First-principles data

We ran DFT-r2SCAN on V₄WO₁₃ (Pmm2) (element: V) and found that its field gradient Vzz at V is -1.44 10²¹ V/m², its asymmetry η of the gradient at V is 0.44, its quadrupole coupling of ⁵¹V is 1.82 MHz and its frequency of ⁵¹V's highest NQR line is 0.38 MHz.